Within r2SCAN, an O atom (bonded to 2 In and 1 Ga; 2.75 Å from the defect) at an O vacancy holding one H (charge -1; as H on metal; the missing O was bonded to 2 Ga and 1 Zn; nearest metals Ga at 1.6 Å, Zn at 1.7 Å, Ga at 2.1 Å, Ga at 3.1 Å and Zn at 3.5 Å) in amorphous InGaZnO4 (cooled at 3 K/ps) (remark: not checked against measurements; a learned potential made the glass; it may ionize in a larger cell; metals trap two of the electrons, and in HSE06 such forms are almost never as stable as charge +1; without the cell's charged background, about 0.2 eV higher per unit of positive charge; with the core hole its sign may differ) is found to have an initial-state O 1s binding-energy shift (relative to its element's mean in the defect-free film) of -0.60 eV and an initial-state O 1s binding-energy shift (relative to the same atom without the defect) of 0.04 eV.